Computed values

Calculations on NdTh (R-3m, #166) with r²SCAN (remark: 4f moments left out) yield a magnetic moment of 0.00 μB/atom. With r²SCAN, we obtain for Ho2Th (R-3m, #166) (remark: 4f moments left out) a magnetic moment of 0.00 μB/atom.